Simulation summary

dissociative attachment process e + LaHCl$_{2}$ → Cl + LaHCl⁻ in the gas phase | r2SCAN-D4//ωB97X-D3(BJ) (remark: not checked against measurements) | thermochemical threshold at 0 K: 4.27 eV
gas-phase ion-pair formation e⁻ + MeSO3H → CH3SO2⁺ + OH⁻ + e⁻, parent molecule: methanesulfonic acid | CCSD(T)//ωB97X-D3(BJ) (remark: not checked against measurements) | thermochemical threshold at 0 K: 10.73 eV
the gas-phase dissociative electron attachment e⁻ + SnBrI3 → SnBrI2⁻ + I | CCSD(T)//ωB97X-D3(BJ) (remark: not checked against measurements) | thermochemical threshold at 0 K: -1.68 eV
the gas-phase dissociative ionization e⁻ + Ru(allyl)I → RuI + allyl⁺ + 2 e⁻ | B2GP-PLYP-D3(BJ)//ωB97X-D3(BJ) (remark: not checked against measurements) | thermochemical threshold at 0 K: 11.25 eV
dissociative attachment process e + SeHI → H + SeI⁻ in the gas phase | ωB97M-V//ωB97X-D3(BJ) (remark: not checked against measurements) | thermochemical threshold at 0 K: 0.49 eV
dipolar dissociation (DD) channel e⁻ + Ge(OH)$_{2}$ → [OH]⁻ + [Ge(OH)]⁺ + e⁻ (gas phase) | PBE0-D3(BJ)//ωB97X-D3(BJ) (remark: not checked against measurements) | thermochemical threshold at 0 K: 9.74 eV
V(O)H + H⁺ + 2e⁻ channel in the electron ionization of gas-phase V(O)H$_{2}$ | CCSD(T)//ωB97X-D3(BJ) (remark: not checked against measurements; some of this molecule's thresholds have a large triples correction) | thermochemical threshold at 0 K: 16.16 eV
gas-phase dissociative ionization e⁻ + c-C4F8O → C4F7O⁺ (SMILES F[C]1OC(F)(F)C(F)(F)C1(F)F) + F + 2 e⁻, parent molecule: octafluorotetrahydrofuran | B2GP-PLYP-D3(BJ)//ωB97X-D3(BJ) (remark: this method's mean absolute error is over its lab check's limit) | thermochemical threshold at 0 K: 13.36 eV
I⁻ + Ir(CO)₃⁺ ion-pair channel of gas-phase IrI(CO)₃ under electron impact | ωB97M-V//ωB97X-D3(BJ) (remark: not checked against measurements) | thermochemical threshold at 0 K: 7.58 eV
the gas-phase dissociative electron attachment e⁻ + RuCl2Br2 → RuClBr2⁻ + Cl | ωB97M-V//ωB97X-D3(BJ) (remark: not checked against measurements) | thermochemical threshold at 0 K: -1.48 eV
dissociative electron ionisation of an isolated PCl$_{2}$Br molecule into PCl$_{2}$⁺, atomic bromine and 2 outgoing electrons | ωB97M-V//ωB97X-D3(BJ) (remark: not checked against measurements) | thermochemical threshold at 0 K: 11.07 eV
the gas-phase dissociative ionization e⁻ + InF3(CO) → InF3⁺ + CO + 2 e⁻ | PBE0-D3(BJ)//ωB97X-D3(BJ) (remark: not checked against measurements) | thermochemical threshold at 0 K: 13.25 eV
the gas-phase dissociative ionization e⁻ + Ir(CO)(PMe3) → Ir(CO) + PMe3⁺ + 2 e⁻ | ωB97M-V//ωB97X-D3(BJ) (remark: not checked against measurements) | thermochemical threshold at 0 K: 10.09 eV
gas-phase dissociative ionization e⁻ + Al(OMe) → Al⁺ + OCH3 + 2 e⁻ | B2GP-PLYP-D3(BJ)//ωB97X-D3(BJ) (remark: not checked against measurements) | thermochemical threshold at 0 K: 10.93 eV
the gas-phase dissociative ionization e⁻ + FeCl(CO) → Fe(CO) + Cl⁺ + 2 e⁻ | B2GP-PLYP-D3(BJ)//ωB97X-D3(BJ) (remark: not checked against measurements; spin-contaminated; a ground state's spin is unsure) | thermochemical threshold at 0 K: 17.28 eV
the gas-phase dissociative ionization e⁻ + PbCl → Pb⁺ + Cl + 2 e⁻ | ωB97M-V//ωB97X-D3(BJ) (remark: not checked against measurements) | thermochemical threshold at 0 K: 10.22 eV
gas-phase dissociative ionization e⁻ + Si(nPr)Cl → Si(nPr)⁺ + Cl + 2 e⁻ | B2GP-PLYP-D3(BJ)//ωB97X-D3(BJ) (remark: not checked against measurements) | thermochemical threshold at 0 K: 11.13 eV
dissociative electron ionisation of an isolated AlHCl$_{2}$ molecule into AlHCl⁺, atomic chlorine and 2 outgoing electrons | r2SCAN-D4//ωB97X-D3(BJ) (remark: not checked against measurements) | thermochemical threshold at 0 K: 12.55 eV
gas-phase dissociative ionization e⁻ + ZnMe2(SMe2) → ZnMe2 + Me2S⁺ + 2 e⁻ | PBE0-D3(BJ)//ωB97X-D3(BJ) (remark: not checked against measurements) | thermochemical threshold at 0 K: 8.69 eV
dissociative attachment process e + SnH$_{2}$Br$_{2}$ → H + SnHBr$_{2}$⁻ in the gas phase | r2SCAN-D4//ωB97X-D3(BJ) (remark: not checked against measurements) | thermochemical threshold at 0 K: -0.36 eV
the gas-phase ion-pair formation e⁻ + Sc(MeCp)3 → Sc(MeCp)2⁺ + MeCp⁻ + e⁻ | r2SCAN-D4//ωB97X-D3(BJ) (remark: not checked against measurements) | thermochemical threshold at 0 K: 6.35 eV
the gas-phase dissociative electron attachment e⁻ + Nb(O)Me2 → NbMe2⁻ + O | B2GP-PLYP-D3(BJ)//ωB97X-D3(BJ) (remark: not checked against measurements; a ground state's spin is unsure) | thermochemical threshold at 0 K: 7.43 eV
gas-phase dissociative attachment (e + ZrF$_{4}$(C$_{2}$H$_{4}$) → C$_{2}$H$_{4}$ + ZrF$_{4}$⁻) | r2SCAN-D4//ωB97X-D3(BJ) (remark: not checked against measurements) | thermochemical threshold at 0 K: -0.25 eV
gas-phase dissociative attachment (e + Sc(SiH$_{3}$)Cl$_{2}$ → SiH$_{3}$ + ScCl$_{2}$⁻) | r2SCAN-D4//ωB97X-D3(BJ) (remark: not checked against measurements) | thermochemical threshold at 0 K: 0.88 eV
the gas-phase dissociative ionization e⁻ + TeOF → TeO⁺ + F + 2 e⁻ | ωB97M-V//ωB97X-D3(BJ) (remark: not checked against measurements) | thermochemical threshold at 0 K: 13.02 eV
dipolar dissociation (DD) channel e⁻ + HfCl(OH) → [OH]⁻ + [HfCl]⁺ + e⁻ (gas phase) | ωB97M-V//ωB97X-D3(BJ) (remark: not checked against measurements; the spin-orbit correction may lower a closed shell slightly too much; spin-contaminated) | thermochemical threshold at 0 K: 11.04 eV
the gas-phase ion-pair formation e⁻ + ZnHCl → ZnH⁺ + Cl⁻ + e⁻ | B2GP-PLYP-D3(BJ)//ωB97X-D3(BJ) (remark: not checked against measurements) | thermochemical threshold at 0 K: 8.93 eV
the gas-phase dissociative electron attachment e⁻ + CHClI2 → CHI2 + Cl⁻ | r2SCAN-D4//ωB97X-D3(BJ) (remark: not checked against measurements) | thermochemical threshold at 0 K: -0.63 eV
gas-phase OH⁺ formation via e⁻ + Ta(OH)$_{3}$ → Ta(OH)$_{2}$ + OH⁺ + 2e⁻ | B2GP-PLYP-D3(BJ)//ωB97X-D3(BJ) (remark: not checked against measurements; a ground state's spin is unsure; spin-contaminated) | thermochemical threshold at 0 K: 18.27 eV
gas-phase ion-pair formation e⁻ + Ir(OMe)2 → Ir(OMe)⁻ + OCH3⁺ (rearranged) + e⁻ | CCSD(T)//ωB97X-D3(BJ) (remark: not checked against measurements; a ground state's spin is unsure) | thermochemical threshold at 0 K: 9.43 eV
gas-phase dissociative electron attachment e⁻ + AlMe2(NCO) → AlMe(NCO)⁻ + CH3 | B2GP-PLYP-D3(BJ)//ωB97X-D3(BJ) (remark: not checked against measurements) | thermochemical threshold at 0 K: 2.01 eV
gas-phase dissociative electron attachment e⁻ + SnCl2(SMe2) → SnCl2⁻ + Me2S | ωB97M-V//ωB97X-D3(BJ) (remark: not checked against measurements) | thermochemical threshold at 0 K: -0.75 eV